According to RPBE at r²SCAN's lattice, the Al_Ga-N_i complex in GaN (gallium mononitride) (trigonal C_3v center, charge q = +3) has a N–N bond length at the defect (72-site supercell, single k-point) of 1.138 angstrom and an Al–N separation averaged over 4 neighbours of the defect's aluminum atom (72-site supercell, single-k-point sampling) of 1.871 angstrom.